Calculations on Ca in an interstitial position in Ga4SnSb2Te (space group I-42m) with r²SCAN+rVV10 yield a volume that one added Ca atom takes up of 47.4 Å³ and a change of the cell's net moment with one Ca atom added of 0.00 μB.